Computed values

Formula  Symmetry  Functional  Remark  Conduction-band effective mass [m_0]
ZnHfO3  R3c  SG4  -  0.39
rhombohedral MgZn6Se7  R3m, No. 160  GGA-PBEsol  -  0.10
In3AlP3Sb  R3m  GGA-PBEsol  -  0.07
ScGaAl3As5  Imm2  GGA-PBEsol  doubtful  1.42